TaLuP₂Cl₂ (R3̄m, rhombohedral) was studied in PET-OMat-S (machine-learned potential), where its bulk modulus B_0 equals 56 GPa.
PbYPS (P4/mmm, tetragonal) was studied in SevenNet-0 (machine-learned potential), where its bulk modulus B_0 equals 71 GPa.
Y₄Se₃ (R3̄m, rhombohedral) was studied in PET-OMat-S (machine-learned potential), where its bulk modulus B_0 equals 65 GPa.
ZnCu (Pm3̄m, cubic) (in the AuZn lattice) was studied in r2SCAN, where its bulk modulus B_0 equals 32 GPa. In experiments on unstrained ZnCu (Pm-3m), the bulk modulus is 116.2 GPa (298 K, adiabatic).